Computed values

CaPd3Cu8 in No. 156
functional: r²SCAN
Drude plasma energy ħΩ_p: 4.32 eV
RMS Fermi velocity: 5.31 ×10⁵ m/s
ρ0λ product: 14.6 ×10⁻¹⁶ Ω m²
minimum unscreened plasma frequency: 3.62 eV
maximum Drude plasma frequency: 4.63 eV
product of bulk resistivity and mean free path (ρ0λ) along the optimal axis: 12.8 ×10⁻¹⁶ Ω m²

Ba2MgPt3Sn4 in No. 115
functional: r²SCAN
Drude plasma energy ħΩ_p: 4.23 eV
RMS Fermi velocity: 6.04 ×10⁵ m/s
ρ0λ product: 17.5 ×10⁻¹⁶ Ω m²
minimum unscreened plasma frequency: 3.37 eV
maximum Drude plasma frequency: 4.60 eV
product of bulk resistivity and mean free path (ρ0λ) along the optimal axis: 14.6 ×10⁻¹⁶ Ω m²

TaSe3 in No. 11
functional: r²SCAN+rVV10
Drude plasma energy ħΩ_p: 1.07 eV
RMS Fermi velocity: 2.42 ×10⁵ m/s
ρ0λ product: 116 ×10⁻¹⁶ Ω m²
minimum unscreened plasma frequency: 0.65 eV
maximum Drude plasma frequency: 1.56 eV
product of bulk resistivity and mean free path (ρ0λ) along the optimal axis: 63.6 ×10⁻¹⁶ Ω m²

TaReSi in No. 189
functional: r²SCAN
Drude plasma energy ħΩ_p: 2.92 eV
RMS Fermi velocity: 2.51 ×10⁵ m/s
ρ0λ product: 16.9 ×10⁻¹⁶ Ω m²
minimum unscreened plasma frequency: 2.35 eV
maximum Drude plasma frequency: 3.82 eV
product of bulk resistivity and mean free path (ρ0λ) along the optimal axis: 12.1 ×10⁻¹⁶ Ω m²

Ti2Ru3Ge in No. 65
functional: r²SCAN
Drude plasma energy ħΩ_p: 1.86 eV
RMS Fermi velocity: 4.06 ×10⁵ m/s
ρ0λ product: 61.5 ×10⁻¹⁶ Ω m²
minimum unscreened plasma frequency: 1.35 eV
maximum Drude plasma frequency: 2.29 eV
product of bulk resistivity and mean free path (ρ0λ) along the optimal axis: 44.5 ×10⁻¹⁶ Ω m²

NiMn2Te6 in P-31m
functional: r²SCAN+rVV10
Drude plasma energy ħΩ_p: 3.54 eV
RMS Fermi velocity: 5.51 ×10⁵ m/s
ρ0λ product: 23.1 ×10⁻¹⁶ Ω m²
minimum unscreened plasma frequency: 3.42 eV
maximum Drude plasma frequency: 3.78 eV
product of bulk resistivity and mean free path (ρ0λ) along the optimal axis: 20.4 ×10⁻¹⁶ Ω m²

PdCrS2 in No. 194
functional: r²SCAN
Drude plasma energy ħΩ_p: 2.56 eV
RMS Fermi velocity: 2.96 ×10⁵ m/s
ρ0λ product: 23.4 ×10⁻¹⁶ Ω m²
minimum unscreened plasma frequency: 1.89 eV
maximum Drude plasma frequency: 2.84 eV
product of bulk resistivity and mean free path (ρ0λ) along the optimal axis: 19.3 ×10⁻¹⁶ Ω m²

YInBi2 in No. 123
functional: r²SCAN+rVV10
Drude plasma energy ħΩ_p: 6.97 eV
RMS Fermi velocity: 9.63 ×10⁵ m/s
ρ0λ product: 10.5 ×10⁻¹⁶ Ω m²
minimum unscreened plasma frequency: 6.75 eV
maximum Drude plasma frequency: 7.08 eV
product of bulk resistivity and mean free path (ρ0λ) along the optimal axis: 10.3 ×10⁻¹⁶ Ω m²

Ta5Nb6Rh in No. 65
functional: r²SCAN
Drude plasma energy ħΩ_p: 5.51 eV
RMS Fermi velocity: 4.52 ×10⁵ m/s
ρ0λ product: 8.10 ×10⁻¹⁶ Ω m²
minimum unscreened plasma frequency: 4.59 eV
maximum Drude plasma frequency: 6.82 eV
product of bulk resistivity and mean free path (ρ0λ) along the optimal axis: 5.53 ×10⁻¹⁶ Ω m²

MgAgAu14 in No. 123
functional: r²SCAN
Drude plasma energy ħΩ_p: 7.30 eV
RMS Fermi velocity: 11.4 ×10⁵ m/s
ρ0λ product: 10.9 ×10⁻¹⁶ Ω m²
minimum unscreened plasma frequency: 7.29 eV
maximum Drude plasma frequency: 7.33 eV
product of bulk resistivity and mean free path (ρ0λ) along the optimal axis: 10.8 ×10⁻¹⁶ Ω m²

Cs4NaAu3 in No. 25
functional: r²SCAN
Drude plasma energy ħΩ_p: 1.08 eV
RMS Fermi velocity: 2.87 ×10⁵ m/s
ρ0λ product: 132 ×10⁻¹⁶ Ω m²
minimum unscreened plasma frequency: 0.78 eV
maximum Drude plasma frequency: 1.38 eV
product of bulk resistivity and mean free path (ρ0λ) along the optimal axis: 93.1 ×10⁻¹⁶ Ω m²

TaMoPt2 in P4/mmm
functional: r²SCAN
Drude plasma energy ħΩ_p: 5.37 eV
RMS Fermi velocity: 4.34 ×10⁵ m/s
ρ0λ product: 8.75 ×10⁻¹⁶ Ω m²
minimum unscreened plasma frequency: 4.90 eV
maximum Drude plasma frequency: 5.59 eV
product of bulk resistivity and mean free path (ρ0λ) along the optimal axis: 8.19 ×10⁻¹⁶ Ω m²